* La2Pd4Al3Si (P-4m2, tetragonal): MS-PBEl atomic volume 19.3 Å³/atom
* VAgCd2 (P4/mmm, tetragonal), on the lattice of VCuCd2: r2SCAN 589 nm reflectivity 61.12 %, 589 nm refractive index 5.430, k at 589 nm 3.809, 193 nm refractive index 1.219, k at 193 nm 1.957
* Hf2Ta6SiGe3 (C2): PBEsol mean density of states in a window of roughly ±0.4 eV centred on E_F 0.566 states/eV per atom
* Na2AuBi3ZrS8 (C2/m): PET-OMat-S (machine-learned potential) shear modulus (VRH average) 18.98 GPa, polycrystalline Young's modulus (Hill) 47.01 GPa, Poisson's ratio (Hill) 0.239, longitudinal sound speed in the polycrystalline material 3.227 km/s, shear sound speed (polycrystalline) 1.891 km/s, Debye temperature Θ_D from the average sound velocity 212.3 K